Calculated properties

Calculations on the tetragonal PrCoSb2(101) surface (P4/nmm) (top layer Sb, then CoSb) with r2SCAN yield a change in distance of the outermost Sb atoms from the slab midplane on relaxation of 0.06 angstrom. With HSE06, we obtain for the trigonal MgZnMnF6(10-12) surface (P-31c) (top layer 2 F, then 2 F and MgZn, from the bulk band edges) an electron affinity (EA) of 2.79 eV. Calculations on the (010) surface of CdZn4Se4S (Imm2) (ending in Se over Zn and Zn, from the bulk band edges) with r2SCAN yield an ionization potential of 6.04 eV. With r2SCAN with HSE06 band edges, we obtain for O on Cl's site in Na3OCl (Pm-3m) a PL band width W(300 K) for electron capture by the 0 state of 0.66 eV. Calculations on the V_F× defect in cubic Sr2NF (Fd-3m) (F-rich) with r2SCAN yield an energy of formation of 6.48 eV. With r2SCAN, we obtain for interstitial iron diffusion in ordered zinc-blende In0.5Ga0.5As (charge state +1, unpaired electrons: 3) (remark: The search reached its limit of time before it had tried every likely hop, so a lower path is likelier than usual) a migration barrier in the (0 0 1) plane of 0.35 eV. With r2SCAN, we obtain for the orthorhombic ordered Cd0.5Zn0.5S(010) surface (Pmc21) (top layer S, then Zn) a surface energy of 0.46 J/m2. Calculations on triclinic MoNF3 (P-1) with r2SCAN+rVV10 yield an exfoliation energy normalised by in-plane area of 10.3 meV/Å², an energy cost per atom of exfoliating a layer of 35 meV atom⁻¹, a rigid-layer exfoliation energy of 13.5 meV/Å² and a monolayer ionization potential of 8.95 eV.